According to HSE06, ordered TlBa$_{0.5}$Sr$_{0.5}$F$_3$ in P4mm has a net moment of 0.0 μB per atom.
According to r²SCAN+rVV10, Tl$_6$SeCl$_4$ in P4/mnc has a net moment of 0.0 μB per atom.
According to r²SCAN+rVV10, K$_2$Ge$_3$O$_7$ in P4$_2$/mnm has a net moment of 0.0 μB per atom.
According to r2SCAN, Li8PbO6 in R-3 has a net moment of 0.0 μB per atom.